First-principles data

At the r²SCAN level, diffusion of chlorine along the Σ3 (112)[11̄0] symmetrical tilt grain boundary in face-centered cubic rhodium (remark: this method missed its lab check) shows a migration energy of the Cl–vacancy pair on Rh sites along [11̄0] of 1.54 eV, a migration energy of the Cl–vacancy pair on Rh sites along [111̄] of 1.56 eV and a Cl interstitial(cy) migration barrier along [11̄0] of 0.44 eV.